Computed values

crystal	functional	remark	result
amorphous Sn64Ge21In15 oxide	r2SCAN+rVV10	a learned potential made the glass	mass per unit volume 6.205 g cm⁻³; tensile modulus 110.989 GPa; mean number of nearest neighbours around a cation 5.570; average bond distance 2.037 Å; formation energy E_f -1.734 eV atom⁻¹
amorphous Al58Si42 oxynitride with 18% N	r2SCAN+rVV10	a learned potential made the glass	volumetric mass density 2.83 g cm⁻³
a-Ge50Sn15Sb5Te30	r2SCAN+rVV10	a learned potential made the glass	volumetric mass density 5.70 g cm⁻³
amorphous 80.2SiO2–13.8P2O5–6Al2O3 (mol%)	r2SCAN+rVV10	a learned potential made the glass; the cells have voids	volumetric mass density 2.32 g cm⁻³
amorphous 41.9HfO2–19.8Al2O3–38.3SiO2 (mol%)	r2SCAN+rVV10	a learned potential made the glass	mass per unit volume 5.314 g cm⁻³; tensile modulus 119.416 GPa; mean number of nearest neighbours around a cation 4.977; average bond distance 1.889 Å; formation energy E_f -3.286 eV atom⁻¹
a-As48In17Se35	r2SCAN+rVV10	a learned potential made the glass	volumetric mass density 5.10 g cm⁻³
amorphous Sn57In43 oxide	r2SCAN+rVV10	a learned potential made the glass	volumetric mass density 6.65 g cm⁻³
amorphous 52.7Al2O3–25.9Y2O3–21.4HfO2 (mol%)	r2SCAN+rVV10	a learned potential made the glass	volumetric mass density 4.71 g cm⁻³
a-Si0.6Al0.23Ca0.17O0.543N0.781	r2SCAN+rVV10	a learned potential made the glass	volumetric mass density 2.95 g cm⁻³
W80Ni20 amorphous alloy	r2SCAN	a learned potential made the glass	mass per unit volume 17.366 g cm⁻³; mean coordination number 12.703; average bond distance 2.806 Å; formation energy E_f 0.327 eV atom⁻¹
a-As16Se78Te6	r2SCAN+rVV10	a learned potential made the glass	mass per unit volume 4.420 g cm⁻³; tensile modulus 12.670 GPa; mean coordination number 2.180; average bond distance 2.420 Å; formation energy E_f 0.049 eV atom⁻¹
amorphous 93SiO2–4.3Y2O3–2.7B2O3 (mol%)	r2SCAN+rVV10	a learned potential made the glass	mass per unit volume 2.464 g cm⁻³; tensile modulus 63.634 GPa; mean number of nearest neighbours around a cation 4.044; average bond distance 1.675 Å; formation energy E_f -2.993 eV atom⁻¹
a-Ge24As7Se40Te29	r2SCAN+rVV10	a learned potential made the glass	volumetric mass density 4.72 g cm⁻³
a-Zr0.67Y0.26Si0.07O1.014N0.571	r2SCAN+rVV10	a learned potential made the glass	volumetric mass density 5.33 g cm⁻³
amorphous Hf66Si34 oxide	r2SCAN+rVV10	a learned potential made the glass	mass per unit volume 6.834 g cm⁻³; tensile modulus 106.375 GPa; mean number of nearest neighbours around a cation 5.405; average bond distance 1.981 Å; formation energy E_f -3.431 eV atom⁻¹
amorphous 57.1SiO2–14.3La2O3–28.6ZrO2 (mol%)	r2SCAN+rVV10	a learned potential made the glass	volumetric mass density 4.27 g cm⁻³
a-Ge35Se48Te17	r2SCAN+rVV10	a learned potential made the glass	volumetric mass density 4.60 g cm⁻³
amorphous 59.9ZrO2–11.4Ta2O5–20.4TiO2–8.4Al2O3 (mol%)	r2SCAN+rVV10	a learned potential made the glass	volumetric mass density 5.57 g cm⁻³
amorphous 57.4SnO2–20.5SiO2–19.5MgO–2.6Ga2O3 (mol%)	r2SCAN+rVV10	a learned potential made the glass	volumetric mass density 5.21 g cm⁻³
amorphous 65TeO2–15Li2O–20ZnO (mol%)	r2SCAN+rVV10	a learned potential made the glass	volumetric mass density 5.00 g cm⁻³
amorphous 68.4TiO2–15HfO2–7Nb2O5–9.6SiO2 (mol%)	r2SCAN+rVV10	a learned potential made the glass	volumetric mass density 4.71 g cm⁻³
amorphous 68.4ZrO2–31.6Y2O3 (mol%)	r2SCAN+rVV10	a learned potential made the glass	mass per unit volume 5.263 g cm⁻³; tensile modulus 132.853 GPa; mean number of nearest neighbours around a cation 6.368; average bond distance 2.214 Å; formation energy E_f -3.757 eV atom⁻¹
Co50Ti50 amorphous alloy	r2SCAN	a learned potential made the glass	volumetric mass density 6.64 g cm⁻³
a-Si0.53Al0.47O1.115N0.434	r2SCAN+rVV10	a learned potential made the glass	mass per unit volume 2.855 g cm⁻³; tensile modulus 147.896 GPa; mean number of nearest neighbours around a cation 4.138; average bond distance 1.748 Å; formation energy E_f -2.471 eV atom⁻¹